DFT results

With r2SCAN+rVV10, we obtain for the band of the rock of CH3 bonded to N (mixed with the antisymmetric N-C stretch of CH3 bonded to N; torsion of OH bonded to Si; the 2nd highest in wavenumber of 3 such; 9 modes per cell) at the reacting site after the step Hf-O-H* + Hf(NMe2)4 → Hf-O-Hf(NMe2)3* + HNMe2 (earlier: HfCl4 binds at O-H and loses Cl as HCl, then H2O replaces the grafted group's Cl with OH, releasing HCl (three times)) on hydroxylated (101) face of α-cristobalite SiO$_2$ with 4.9 OH nm⁻² present as single silanols (1.6 nm² supercell) (remark: the product may have lower forms) a share of the named motion in the band of 72 %.